First-principles data

Compound, Symmetry, Case, Theory, Remark, Result
VFeCoNi, Pmmm, -, WC, doubtful: it includes the strain energy of another functional's geometry, E_f -0.20 eV/atom
SnSe2, -, "sheet, +3% biaxial strain in its plane", PET-OMAD-S (machine-learned potential), -, frequency of the lowest Γ-point optical mode (negative values denote imaginary frequencies) 108.1 cm-1
ordered CsSn0.5Ge0.5Br3, P4/mmm, +0.75% shear strain between [100] and [001], GGA-PBEsol, -, strain energy 0.038 meV/atom; τ_shear 0.048 GPa
ordered W0.5Mo0.5Se3, Amm2, -, vdW-DF-cx, -, atomic volume 23.9 Å3/atom
Al2AsSb, R3m, +1.2% shear strain between [0001] and [1-100], GGA-PBE, -, strain energy 0.352 meV/atom; τ_shear 0.350 GPa
Hf5N5O2, C2/m, -, rSCAN, -, electronic density of states near the Fermi level (within about 0.4 eV) 0.096 states/eV per atom
GaAuSSe, -, nanosheet, LDA, doubtful, E_vac − E_F 5.59 eV
Lu4NiP, P4/mcc, -, GGA-PBE, -, atomic volume 22.3 Å3/atom
rutile-type CaBr2, -, -1% uniaxial strain along [110], GGA-PBEsol, -, calculated band-gap energy 4.36 eV
TaGe2, I4/mmm, "+3% uniaxial strain along [100], other dimensions held", GGA-PBEsol, -, frequency of the lowest Γ-point optical mode (negative values denote imaginary frequencies) 154.7 cm-1
ordered LiTa0.5Nb0.5O3, R3, +0.5% biaxial strain in the (11-20) plane, CHGNet 0.3.0 (machine-learned potential), -, atomic volume 11.1 Å3/atom
Sc2Ge2Se2S3, P3m1, -, r²SCAN+rVV10, -, atomic volume 21.7 Å3/atom
VNbO5, Cm, -, r²SCAN, -, a-axis length 12.31 Å; lattice parameter b 3.704 Å; unit-cell parameter c 4.012 Å; density 4.064 g/cm3; mean distance to the closest neighbouring atom 1.767 Å; angle β between the conventional lattice vectors a and c 90.79 deg
MnZn2Te3, Cm, -1.6% uniaxial strain along [100], GGA-PBE, -, net spin moment 0.00 μB per atom
Sn2Ge2SeTe3, Cm, -0.75% uniaxial strain along [001], r²SCAN, doubtful, conduction-band effective mass 0.25 m_e
NiAgP, Pnma, -, r²SCAN, -, electronic density of states near the Fermi level (within about 0.4 eV) 0.469 states/eV per atom
AlGaInN3, P3m1, "+2.4% uniaxial strain along [0001], other dimensions held", MACE-MPA-0 (machine-learned potential), -, strain energy 7.448 meV/atom; tension-positive uniaxial stress 7.528 GPa
CrZr4NbN6, P-3m1, -, GGA-PBEsol, -, atomic volume 10.9 Å3/atom
ordered PbZr0.5Ti0.5O3, P4/mmm, started as Pmmm, r²SCAN, -, density 8.066 g/cm3; mean distance to the closest neighbouring atom 2.149 Å; a-axis length 4.072 Å; unit-cell parameter c 8.062 Å; smallest separation between any lead atom and another atom 2.787 Å
Al2Ti, P-3m1, -, GGA-PBE, -, electronic density of states near the Fermi level (within about 0.2 eV) 0.948 states/eV per atom
Sb2SSeI2, -, nanosheet, PBE+D3, -, CBM depth below vacuum 4.35 eV
Al2Nb3Hf3C4, P-3m1, +1.5% uniaxial strain along [0001], GGA-PBE, -, strain averaged over the two transverse directions -0.309 %
ordered AlTe0.25Se0.25S0.5, P3m1, +3% uniaxial strain along [11-20], PBE+D3(BJ), -, atomic volume 24.6 Å3/atom
FeKF4, Cmcm, -, PBE+U, -, net spin moment 0.00 μB per atom